Computed values

Task: estimate the PET-OMat-S (machine-learned potential) result for Ir5Rh4Co in P4/mmm.
Answer: formation energy from the elements -0.01 eV atom⁻¹

Q: What does DFT-r2SCAN give for Mn2VGeN in I4/mcm (remark: doubtful)?
A: The formation energy from the elements is -0.51 eV atom⁻¹.

Task: estimate the DFT (LDA) result for Pd5Cu5B2 in F-43m (remark: doubtful: it includes the strain energy of another functional's geometry).
Answer: formation energy from the elements -0.16 eV atom⁻¹

Task: estimate the DFT-HSE06 result for SnSeO5 in C2/c.
Answer: formation energy from the elements -0.99 eV atom⁻¹

Q: What does DFT (LDA) give for MnAu6Cd2 in C2/m (remark: not the ground state; doubtful: it includes the strain energy of another functional's geometry)?
A: The formation energy from the elements is -0.07 eV atom⁻¹.

Task: estimate the HSE06+D3(BJ) result for a sheet of ZrNbSe4 in P2/m (1 layer) (remark: doubtful: it includes the strain energy of another functional's geometry).
Answer: formation energy from the elements -0.99 eV atom⁻¹

Task: estimate the DFT-PBEsol result for PtPd4Bi in C2/m.
Answer: formation energy from the elements -0.17 eV atom⁻¹

Q: What does DFT-HSE06 give for Y3MoC3 in Cmcm?
A: The formation energy from the elements is -0.43 eV atom⁻¹.

Task: estimate the r2SCAN+D3(BJ) result for matlockite-type bismuth chloride oxide.
Answer: formation energy from the elements -1.49 eV atom⁻¹
Experimentally, it has a formation enthalpy of -366.9 kJ/mol (298.15 K).

Q: What does MS1 give for MgSc2Fe in P4/mmm (remark: doubtful: it includes the strain energy of another functional's geometry)?
A: The formation energy from the elements is -0.15 eV atom⁻¹.

Q: What does PET-MAD-S 1.6 (machine-learned potential) give for CsI4 in P2_1/c?
A: The formation energy from the elements is -0.97 eV atom⁻¹.

Q: What does optB86b-vdW give for Ga2Al5N7 in Imm2 (remark: doubtful: it includes the strain energy of another functional's geometry)?
A: The formation energy from the elements is -1.31 eV atom⁻¹.

Q: What does DFT-PBEsol give for Ni2BiSbP2 in P2_1?
A: The formation energy from the elements is -0.23 eV atom⁻¹.

Q: What does DFT-HSE06 give for Sc3Sb2Te in C2/m (remark: doubtful: it includes the strain energy of another functional's geometry)?
A: The formation energy from the elements is -1.22 eV atom⁻¹.

Q: What does DFT-HSE06 give for Cu21Si2Ge in Immm?
A: The formation energy from the elements is -0.03 eV atom⁻¹.

Task: estimate the mBEEF result for HfNb5C4 in C2/m (remark: doubtful: it includes the strain energy of another functional's geometry).
Answer: formation energy from the elements -0.62 eV atom⁻¹